Calculated properties

GaAlO3 (space group R3m) by PBE+D3(BJ) -> hole effective mass (harmonic mean over directions) 1.174 m_e, shear modulus (VRH average) 46.54 GPa, aggregate Young's modulus Y (VRH) 121.8 GPa, elastic stiffness c11 285.6 GPa, elastic stiffness c12 158.9 GPa